{"formula": "calcite-type vanadium borate", "case": "bands: r2scan, kelvin: 600", "xc": "r²SCAN+DMFT on the frontier bands at 600 K", "instantaneous m_loc along one axis (DMFT, frontier bands) [Bohr magnetons]": 2}
{"formula": "monoclinic lithium nickelate", "sg": "C2/m", "case": "bands: r2scan, kelvin: 600", "xc": "r²SCAN+DMFT on the frontier bands at 600 K", "instantaneous m_loc along one axis (DMFT, frontier bands) [Bohr magnetons]": 1}